DFT results

r²SCAN run on N29Ta18 (Amm2, No. 38) finished: ΔH_f = -1.23 eV atom⁻¹
r²SCAN+rVV10 run on HSc2Te (P4/nmm, No. 129) finished: net magnetization = 0.00 Bohr magnetons per atom
r²SCAN run on Cu9Pb2Sn8 (P-3m1, No. 164) finished: cell volume per atom = 19.7 Å³/atom
r²SCAN run on Y8O10(O2)F2 (C2/m) finished: weighted surface energy of the Wulff shape = 0.81 J m-2, relative area of the most exposed facet family in the Wulff construction = 57 %, Wulff shape flatness = 2.49, elongation of the equilibrium morphology = 1.15, energy of formation of a 5 nm nanocrystal = -3.647 eV atom⁻¹
PBEsol run on SrY2Zr6N9 (C2/m), compare: mixture finished: PBEsol equilibrium volume = 12.74 Å³/atom, E_form at the PBEsol level = -1.813 eV atom⁻¹
r²SCAN+rVV10 run on Ag8Cs2Na2O20Rb3V5 (C2, No. 5) finished: cell volume per atom = 15.8 Å³/atom
r²SCAN run on BaCa2FH5 (P-62m, No. 189) finished: net magnetization = 0.00 Bohr magnetons per atom
r²SCAN run on Hf2SbAs (P63/mmc), interstitial O finished: interstitial oxygen binding energy = 2.00 eV, excess volume of the cell with one added O atom over the pristine cell = 10.1 Å3, change in total magnetization of the cell upon insertion of one O atom = 0.00 μB
r²SCAN+U run on Cu2Mg22MnO28 (C2/m, No. 12) finished: modulus of rigidity (G) = 109 GPa, elastic modulus (E) = 263 GPa
HSE06 run on NaMgP (P4/nmm) finished: ΔH_f = -0.71 eV atom⁻¹
r²SCAN+rVV10 run on sodium tetraiodoaluminate (Pnma, No. 62) finished: modulus of rigidity (G) = 5 GPa, elastic modulus (E) = 14 GPa
r²SCAN run on Mg5O4Te (P-421m, No. 113) finished: cell volume per atom = 16.3 Å³/atom
r²SCAN run on Bi3Ge3O11 (Pn-3, No. 201) (remark: the magnetic order is undecided) finished: net magnetization = 0.03 Bohr magnetons per atom
r²SCAN run on Au7Bi6CoSb10 (R-3, No. 148), (01-15)-oriented surface, spin-restricted finished: specific surface energy = 0.54 J m-2
r²SCAN run on O4Sn3Sr (P-62c, No. 190) (remark: no self-trapped carrier was found) finished: self-trapped hole (STH) binding energy = 0.00 eV
r²SCAN run on Al2BeMgN6Si2 (P21, No. 4) finished: bulk modulus K = 144 GPa